Crystal	Case	Method	Remark	Molecular E_ads, negative for exothermic adsorption [eV]
bare (111) face of copper	RuO4 adsorbed on a full inhibitor layer of 1,3-dimethylimidazol-2-ylidene (bound by IMe → C5H7N2* + ½ H2; 3.4 per nm²), less one molecule per cell,, 1.48 nm² cell	rev-vdW-DF2//r²SCAN+rVV10	not checked against measurements; the inhibitors move aside, over an unknown barrier	-2.98